DFT results

bixbyite yttrium sesquioxide, yttrium-site calcium neighboring yttrium-site zirconium, charge +1, spin 1/2, on the Y site with 6 O at a mean 2.28 Å and the Y site with 6 O at a mean 2.28 Å, about C1 symmetry, nucleus: Ca with 6 O at 2.34 to 2.50 Å, part of the defect, 2.5 Å from the atom with the most spin by r2SCAN on HSE06 geometries → quadrupole coupling constant e²qQ/h of ⁴³Ca -4.83 MHz, ∫(ρ↑ − ρ↓) dV over the atom's Voronoi cell -0.002 electrons
fluorinated MgO(111), with 13.1 bridging F per nm², recoil ejection of MgF3 from the surface, kick along the outward normal to the group MgF3 as a whole with ligands that it shared with its neighbours, which has 3 Mg-O and 6 F-Mg bonds to the surface and whose Mg lies 0.96 Å below the highest atom, 0.91 nm² cell at 0 K, one trajectory after a recoil of 19.11 eV by r2SCAN molecular dynamics → MgF3 height at 74.6 fs relative to its initial position 3.53 Å
m-hafnium(IV) oxide, oxygen-site sulfur neighboring oxygen-site sulfur, charge +1, spin 1/2, on the O site with 3 Hf at a mean 2.08 Å and the O site with 3 Hf at a mean 2.08 Å, about C1 symmetry, nucleus: S with 3 Hf at 2.42 to 2.60 Å, 1 S at 2.54 Å and 4 O at 2.60 to 2.78 Å, part of the defect and with the most spin by DFT-HSE06 (remark: this charge is never the stable one; the isotropic part lacks core polarization) → smallest-magnitude principal value of the ³³S hyperfine tensor -29.1 MHz, sulfur-33 hyperfine interaction principal value of second-largest magnitude -30.0 MHz, largest-magnitude principal value of the ³³S hyperfine tensor 132 MHz
B4 zinc monoxide, zinc-site silver neighboring a lithium interstitial defect, charge +1, spin 1/2, about Cs symmetry, nucleus: O with 1 Li at 1.83 Å, 3 Zn at 1.98 to 2.03 Å and 1 Ag at 2.38 Å, 2.38 Å from the atom with the most spin, mean of 2 alike by DFT-HSE06 → a_iso(¹⁷O) -17.7 MHz, ¹⁷O anisotropic hfi parameter (A∥ − a)/2 -13.5 MHz, ¹⁷O C_Q 1.24 MHz, asymmetry parameter η 0.51, ∫(ρ↑ − ρ↓) dV over the atom's Voronoi cell 0.077 electrons, local s-channel spin population (PAW-sphere projection) 0.003 electrons
isolated-molecule dissociation Mn(OH)(Me-amd) → Mn(OH) + Me-amd, Me-amd: N,N'-dimethylacetamidinato by ωB97M-V//ωB97X-D3(BJ) (remark: not checked against measurements) → BDE at 0 K 3.90 eV
monolayer BN on a polar monolayer of α-In2Se3-type In2Te3, √3×√3 on 1×1 cells, rotated by 30°, the polar layer strained to fit, as the polar layer's dipole switches from away from BN to toward it by optB86b-vdW (remark: not checked against measurements; sensitive to the choice of valence shells) → change in total energy per unit area 0.31 meV/Å²
the aqueous reaction SiF(NH2)2(N(SiH3)2) + H2O2 → SiF(NH2)2(OOH) + SiH3(NHSiH3), undissociated molecules at 1 mol/L in pure water, no explicit solvent by ωB97M-V/C-PCM//B3LYP-D4 (remark: checked against only a few measurements) → Δ_rG(25 °C) -21.6 kJ/mol
interstitial O near the interface of HfO2/SiO2 on Si(110), 0.7 Å into the amorphous SiO2 from interface 1, the upper (110) face of Si against SiO2, bonded to 2 Si at charge 0, bonded to 2 Si at charge -2 by DFT-HSE06 (remark: one site in one model; its rebonding leaves an atom further out short of a bond; its depth differs with its charge; this method missed its lab check) → isotropic 29Si hyperfine parameter at the most spin-polarized atom in charge state -1 -376.3 MHz
luzonite Ga0.75Al0.25As, chromium interstitial defect, an ordered alloy, with the pure elements as reservoirs by rev-vdW-DF2 with HSE06 band edges (remark: a lower state may be missing; not checked against measurements) → defect formation energy with E_F halfway between the VBM and CBM 2.41 eV, most stable charge state with the Fermi level at midgap 1 e
α-Al2O3 [R-3c], Zn on Al's site next to interstitial H, charge +1, spin 1/2, about C1 symmetry, nucleus: O with 3 Al at 1.89 to 1.98 Å, with the most spin by r2SCAN on HSE06 geometries (remark: in a test radical the isotropic part was over 25% off the all-electron value) → a_iso(¹⁷O) -81.7 MHz, ¹⁷O anisotropic hfi parameter (A∥ − a)/2 -96.8 MHz
elementary step Al(CH3)F* + * → Al(CH3)* + F* on Pt(111) by harmonic transition-state theory on rev-vdW-DF2 (remark: this method missed its lab check on barriers; a bond is so stretched that an adsorbate may be little more than its pieces) → log10 of the forward rate coefficient in s⁻¹ at 200 °C -7.6, log10 of the forward rate coefficient in s⁻¹ at 300 °C -3.9, log10 of the forward rate coefficient in s⁻¹ at 400 °C -1.3
rutile SnO2 [P42/mnm], Mn on Sn's site, neutral, 3 unpaired electrons, 1e20 defects/cm³, averaged over directions by HSE06 (partly with r2SCAN force constants) + T-matrix and Boltzmann transport (remark: the same calculation in r2SCAN missed its lab check; leaves out scattering by the defect's spin or reorientation) → κ_L (300 K, defect mass perturbation only) 43.3 W/mK, LTC at 300 K with the defect modelled solely by changes in interatomic force constants 43.8 W/mK
F on IrSi(011) (b < a < c), Si-terminated and precovered with 15.3 Si adatoms/nm², 1.57 nm² cell by optB88-vdW//rev-vdW-DF2 (remark: the same calculation in rev-vdW-DF2 missed its lab check on clean surfaces; the surface itself rearranges; the layer is metastable) → E_ad (negative = bound) -5.83 eV, E_ads − E_ads(clean surface), positive if weaker -0.35 eV
O_i point defect near the interface of a-Al2O3 on a-InGa3Zn2O8, 4.4 Å into the amorphous InGa3Zn2O8 from interface 1, bonded to 1 In + 2 O at charge +2, bonded to 1 Ga + 1 In + 1 Zn at charge -2 by HISS (remark: one site in one model; the defect moves or rebonds away from this site; its depth differs with its charge; the same calculation in HSE06 missed its lab check) → (0/-2) charge transition level above the VBM of amorphous InGa3Zn2O8 2.22 eV
nitrogen incorporated in place of oxygen in an amorphous Ga-Zn-O network (Ga-to-Zn ratio of 1 to 2), at an O site originally bonded to Ga at 1.86 Å, Ga at 1.88 Å, Zn at 1.96 Å by DD-PBE0 (remark: a learned potential made the glass; not checked against measurements, and a related check on crystals missed; a single hole may be bound too weakly; one site in one model) → (+/0) charge transition level below the CBM 2.18 eV, (0/−) charge transition level below the CBM 1.69 eV, (+/0) charge transition level above the VBM 1.80 eV, (0/−) charge transition level above the VBM 2.29 eV
wurtzite ZnO doped with 8.33% Ca on the cation sites, (0001) film at +2% biaxial strain, one quasi-random Zn44Ca4O48 cell, lowest unconstrained path found for polarization reversal in 48 formula units by HSE06 on r2SCAN+rVV10 geometries → calculated E_g (at the transition state) 2.8 eV
heavily beryllium-doped InAlP2 (P-4m2) with 12.5% indium-site substitution (1.4×10²¹ cm⁻³), ordered alloy, periodic array of neutral dopants, at the undoped r2SCAN lattice, no spin-orbit coupling by DFT-r2SCAN (remark: the same calculation in HSE06 missed its lab check) → optical m* for p-type carriers 0.688 m_e, ω_p (unscreened) 1.65 eV
amorphous In-Zn oxide (In:Zn = 1:5), O atom (bonded to 4 Zn; 2.47 Å from the defect) at interstitial H (charge -1; as H on metal; nearest metals Zn at 1.7 Å, Zn at 1.7 Å, Zn at 1.7 Å, Zn at 3.3 Å and Zn at 3.4 Å) by DFT-r2SCAN (remark: not checked against measurements; a learned potential made the glass; usually not the lowest form at this charge; without the cell's charged background, about 0.2 eV higher per unit of positive charge; with the core hole its sign may differ) → initial-state contribution to the O 1s binding energy shift from the average over O atoms in the defect-free film -0.65 eV, initial-state ΔBE(O 1s) vs. the same atom without the defect -0.65 eV
β-Si3N4(0001) with 6.0 NH2 and 6.0 NH per nm², etch step (*N)2(*NH)Zr(NH2) + HF(g) + H2O(g) → (*N)2(*NH)ZrF + H2O(g) + NH3(g) (HF replacing NH2, with H2O as the proton's relay; Zr in place of the reacting Si atom; the site also has a dative bond to *NH), 1.50 nm² cell by rev-vdW-DF2//r2SCAN+rVV10 (remark: not checked against measurements; a proton is already shared or passed in the adsorbed state) → total binding energy of the two coadsorbed reactants relative to the free molecules and surface (negative if bound) -1.45 eV
h-BN [P63/mmc], Mg on B's site next to a vacancy of N, at the measured lattice, charge -1, spin 1/2, about Cs symmetry, nucleus: B with 2 N at 1.46 to 1.55 Å, with the most spin, mean of 2 alike by DD-PBE0 on HSE06 geometries → a_iso(¹¹B) 16.4 MHz, dipolar hyperfine coupling T of ¹¹B (A∥ = a_iso + 2T) 16.8 MHz, ¹¹B nuclear quadrupole coupling eQV_zz/h 2.07 MHz, ∫(ρ↑ − ρ↓) dV over the atom's Voronoi cell 0.286 electrons
Pt diffusion in bulk Ir by DFT-PBEsol (remark: the same calculation in r2SCAN missed its lab check) → energy difference between substitutional Pt and the most stable state of Pt there 0.00 eV, energy of the Pt–vacancy pair on the Ir lattice sites above the Pt ground-state configuration there 1.74 eV
initially clean Rh(111) after adsorption of 4.0 O atoms per nm², 0.75 nm² cell by rev-vdW-DF2//r2SCAN+rVV10 (remark: r2SCAN+rVV10 missed its lab check on level shifts; r2SCAN+rVV10's magnetism here may be an artefact) → WF 5.86 eV, shift in work function (ΔΦ) caused by the surface modification 0.42 eV
a-Ga2O3, Ga atom (bonded to 5 O; 3.11 Å from the defect) at an O vacancy holding one H (charge +1; as H on metal; the missing O was bonded to 3 Ga; nearest metals Ga at 1.6 Å, Ga at 2.8 Å, Ga at 3.0 Å, Ga at 3.1 Å and Ga at 3.3 Å) by DFT-r2SCAN (remark: not checked against measurements; a learned potential made the glass; without the cell's charged background, about 0.2 eV higher per unit of positive charge; with the core hole its sign may differ) → initial-state contribution to the Ga 1s binding energy shift from the average over Ga atoms in the defect-free film 0.52 eV, initial-state ΔBE(Ga 1s) vs. the same atom without the defect 0.50 eV
SiClI2* → SiClI* + I* on the Si-terminated Mo5Si3(110) surface by rev-vdW-DF2 (remark: further bonds break past the saddle) → stretched Si-I bond length in the TS geometry (bond breaking) 3.22 Å, magnitude of the imaginary vibrational wavenumber at the saddle point, slab kept rigid 56 cm⁻¹, q_ads(TS), net Bader charge -0.59 e, ZPE(TS) − ZPE(reactant state) -0.01 eV